Computed values

Compound  Space group  System  Functional  Remark  Formation energy per atom [eV/atom]  measured
Ba5Sb2OSe  P4/mmm  -  revTPSS  doubtful: it includes the strain energy of another functional's geometry  -1.7  -
NiAgAl3  Cm  -  DFT (PBEsol)  -  -0.2  -
cubic W4GaTe4Se4  #216  -  MS1  -  -0.3  -
monoclinic gold bismuth telluride (AuBiTe)  #15  -  DFT (PBEsol)  doubtful: it relaxed to a cell whose proportions differ from the given one's by over 8%  -0.1  -
hexagonal Ta4SnC2Se  #187  -  DFT-LDA  doubtful: it includes the strain energy of another functional's geometry  -0.5  -
rhombohedral ordered Na0.8Cs0.2H  #166  -  PET-MAD-S 1.6 (machine-learned potential)  -  -0.2  -
hexagonal Ti4AuAsO2  #187  -  MACE-MPA-0 (machine-learned potential)  doubtful: it relaxed to a cell whose proportions differ from the given one's by over 8%  -1.5  -
tetragonal barium magnesium germanide (BaMg2Ge2)  #139  -  OFR2  -  -0.5  -
trigonal ZnBAsO5  #152  -  HSE06 hybrid DFT  -  -1.6  -
hexagonal Ti-Pd compound Ti3Pd13  #187  -  DFT (PBEsol)  -  -0.5  -
tetragonal Fe-Co-Ni compound FeCo2Ni  #119  -  RPA@PBEsol  doubtful: it includes the strain energy of another functional's geometry  0.0  -
trigonal Fe-Co-Ni compound Fe3Co3Ni4  #156  -  MACE-MPA-0 (machine-learned potential)  -  0.0  -
Sr3Mg2Cu2As4  P-3m1  -  DFT (PBEsol)  -  -0.9  -
Lu3Sb2Te  P63/mmc  -  PET-MAD-S 1.6 (machine-learned potential)  -  -1.3  -
cubic iron aluminum silicide (Fe2Al3Si)  #227  -  SevenNet-l3i5 (machine-learned potential)  -  -0.5  -
orthorhombic lithium uranium oxide (Li2UO4)  #65  -  DFT (PBEsol)  -  -2.7  Li2UO4 (α, Pnma): formation enthalpy = -463.31 kcal/mol (298 K, solution-reaction calorimetry)
rhombohedral ordered CaIn1.5Ga0.5B2O7  #146  -  HSE06 hybrid DFT  doubtful: it includes the strain energy of another functional's geometry  -2.3  -
WO2  I41/amd  -  r2SCAN+D3(BJ)  -  -1.9  WO2 (P21/c): formation enthalpy = -570 kJ/mol (298 K)
monoclinic ordered PbS0.4Se0.4Te0.2  #12  -  HSE06 hybrid DFT  doubtful: it includes the strain energy of another functional's geometry  -0.5  -
monoclinic ordered TaPtSi0.5Ge0.5  #6  -  DFT (PBEsol)  -  -0.5  -
tetragonal Fe-Pt compound Fe5Pt4  #139  ferromagnetic order  DFT (PBEsol)  -  -0.1  -
rhombohedral Cs4BeAsP  #160  -  DFT (PBEsol)  -  -0.4  -
tetragonal silver zinc oxide (Ag2ZnO4)  #88  -  r2SCAN meta-GGA  doubtful  -0.5  -
cubic indium silicide (In2Si)  #225  -  vdW-DF-cx  -  0.2  -